| compound | space group | system | method | remark | result |
|---|---|---|---|---|---|
| an interstitial N2 molecule in amorphous In-Ga-Zn oxide (In:Ga:Zn = 5:1:3) | - | at a site beside a void where it rests at charge 0 as an N2 molecule, with N bonded to no metal, and N bonded to Zn at 2.48 Å, Fermi level at the conduction band minimum, against N2 gas | HISS | a learned potential made the glass; not checked against measurements; without dispersion; one site in one model | energy required to form the defect in charge state 0 0.91 eV |
| gas-phase dissociative electron attachment e⁻ + InMe(NHMe) → In(NHMe) + CH3⁻ | - | - | r2SCAN-D4//ωB97X-D3(BJ) | not checked against measurements | thermochemical onset at 0 K 0.91 eV |
| reaction ScCl3* + H* → ScCl2* + HCl* on Al/Sc-terminated Al3Sc(111) precovered with 10.3 H per nm² | - | 1.16 nm² surface supercell | r2SCAN+rVV10//rev-vdW-DF2 | the same calculation in rev-vdW-DF2 missed its lab check on clean surfaces' barriers; the barrier may be far too high, as the path may not begin at the reactant's lowest pose; the layer rearranges into a higher form than its reference, and a lower one may exist; the saddle is mainly another motion than the bond's breaking | activation barrier with respect to the separately adsorbed reactants 2.63 eV |
| amorphous indium-zinc oxide (1:5 In:Zn) | - | Zn atom (bonded to 3 O; to 4 O without the defect; 2.64 Å from the defect) at an O vacancy holding one H (charge +1; as H on metal; the missing O was bonded to 4 Zn; nearest metals Zn at 2.0 Å, Zn at 2.1 Å, Zn at 2.2 Å, Zn at 2.6 Å and Zn at 3.6 Å) | LAK on r2SCAN geometries | such values missed their lab check; a learned potential made the glass; includes a lasting rearrangement of the glass | C_Q(⁶⁷Zn) 49.4 MHz |
| wurtzite GaN | P63mc | Sb on Ga's site, net spin 0 μB at charge +2 and 1 μB at charge +1 | HSE06 + one-dimensional multiphonon theory | from an extrapolated curve; near or past the s-wave limit, so it only shows fast capture; such values missed their lab check badly, and real capture can be far faster | σn (direct multiphonon, 300 K, q = +2) 8.3e-12 cm²; σn (direct multiphonon, 150 K, q = +2) 1.8e-11 cm²; σn (direct multiphonon, 450 K, q = +2) 5.1e-12 cm²; electron trapping coefficient at room temperature via direct multiphonon emission, trap charge state +2 prior to capture 0.00022 cm³/s; Ea of the electron capture cross section around 300 K, defect initially in charge state +2 -0.03 eV |
| amorphous In-Zn oxide (In:Zn = 1:1) | - | O atom (bonded to 1 In and 4 Zn; 3.71 Å from the defect) at interstitial H (charge -1; as H on metal; nearest metals Zn at 1.7 Å, Zn at 1.8 Å, In at 2.8 Å, Zn at 2.9 Å and Zn at 3.1 Å) | LAK on r2SCAN geometries | such values missed their lab check; a learned potential made the glass; usually not the lowest form at this charge | ¹⁷O quadrupole coupling constant (C_Q) 2.92 MHz |
| bare Cu(111) | - | reaction AlMe3 → AlMe2* + Me* (AlMe3 = trimethylaluminium) at a full inhibitor layer of butanethiol (bound by BuSH → C4H9S* + ½ H2; 6.1 per nm²), less one molecule per cell,, 1.48 nm² cell, gas at 10 Pa | transition-state theory on r2SCAN+rVV10 | not checked against measurements; from a constrained structure, not a true saddle; the top may be a constrained point on the way into the layer; with estimated vibrations | log10 of the prefactor of the reaction from the adsorbed state in s⁻¹ at 250 °C 13.1; common logarithm of the forward reaction rate coefficient (per second, from the adsorbed state) at 250 °C 8.8 |
| TiN | Fm-3m | vacancy-mediated migration of Si, substitutional on the Ti site, paired with V_Ti | optB86b-vdW on r2SCAN geometries | the same calculation in r2SCAN missed its lab check | activation energy of diffusion at a fixed vacancy concentration 3.38 eV |
| exchange reaction Ta(CH3)3Cl2(g) + BH3(g) → TaH(CH3)2Cl2(g) + BH2CH3(g) | - | - | PW6B95-D3(BJ)//ωB97X-D3(BJ) | not checked against measurements | heat of reaction ΔH at 298 K -20.4 kJ/mol |
| stack of two identically oriented 1H-MoS2 monolayers with no lateral offset | - | layers pressed together at 8 GPa, registry given from bottom to top, anions as capital letters | DFT (LDA) | not checked against measurements | relative stacking enthalpy (AbA BcB set to zero) 348.84 meV per unit cell; vertical distance between the nearest atomic planes of adjacent layers 3.085 Å |
| InGaZnO4 (amorphous) | - | Zn atom (bonded to 5 O; to 4 O without the defect; 2.61 Å from the defect) at an O vacancy holding two H (charge +2; as one H on metal and a hydroxyl; the missing O was bonded to 2 In, 1 Ga and 1 Zn; nearest metals Ga at 2.0 Å, In at 2.2 Å, Zn at 2.5 Å, In at 2.5 Å and Zn at 3.2 Å) | LAK on r2SCAN geometries | such values missed their lab check; a learned potential made the glass; the sign means little, as η is near 1 | C_Q(⁶⁷Zn) 14.0 MHz |
| the reaction cyclo[CCHCH(O)CHCH]* + O* → cyclo[CCCH(O)CHCH]* + OH* on Ru(10-11) | - | - | rev-vdW-DF2 | this method missed its lab check; the barrier may be too low, as DFT didn't follow the whole path | activation barrier with respect to the separately adsorbed reactants 1.70 eV |